Simulation summary

Within HSE06, Li on Al's site next to S on N's site in wurtzite AlN (P63mc) (charge +2, spin 3/2, about C3v symmetry, nucleus: Al with 4 N at 1.85 to 1.94 Å and 1 Li at 2.58 Å, 1.94 Å from the atom with the most spin, mean of 3 alike) (remark: the ground state is unsure) is found to have an aluminum-27 nuclear quadrupole coupling eQV_zz/h of 8.70 MHz, an EFG asymmetry parameter η of 0.50, a ∫(ρ↑ − ρ↓) dV over the atom's Voronoi cell of 0.005 electrons, a PAW-sphere s spin population of the atom of -0.002 electrons, a p-orbital spin population in the atom's PAW sphere of -0.001 electrons and a d-projected spin magnetization within the atom's PAW sphere of 0.005 electrons.
The (Si_Al–Hf_Al) defect complex in theta-Al2O3 (charge +1, spin 1/2, on the Al site with 4 O at a mean 1.77 Å and the Al site with 6 O at a mean 1.93 Å, about Cs symmetry, nucleus: Al with 4 O at 1.76 to 1.79 Å, 2.99 Å from the atom with the most spin, mean of 2 alike) was studied in HSE06 (remark: this charge is never the stable one), where its aluminum-27 nuclear quadrupole coupling eQV_zz/h equals -4.81 MHz, its EFG asymmetry parameter η equals 0.79, its ∫(ρ↑ − ρ↓) dV over the atom's Voronoi cell equals 0.088 electrons, its PAW-sphere s spin population of the atom equals 0.002 electrons, its p-orbital spin population in the atom's PAW sphere equals 0.009 electrons and its d-projected spin magnetization within the atom's PAW sphere equals 0.010 electrons.